PBEsol gives the band of the N-H stretch of weakly hydrogen-bonded NH bonded to two Si (2 modes per cell) at the reacting site before the step N-H* + SiH2I2 → N-SiH2I* + HI on β-Si3N4(0001) functionalized with NH2 at 6.0/nm² and NH at 6.0/nm² (slab model with a cell area of 1.5 nm²) (remark: not checked against measurements) an IIR per cell (E ⊥ surface) of 37 km/mol.
PBEsol gives the band of the symmetric stretch of H bonded to two Si (one mode per cell) at the reacting site after the step Si2H6(g) → Si2H5* + H* (at the two atoms of one dimer (bare Si and bare Ge)) on clean Si(001)-2×1 (2.4 nm² cell) (remark: not checked against measurements; the product may have lower forms; rough, from few k-points) an IR intensity per cell summed over both in-plane directions of 36 km/mol.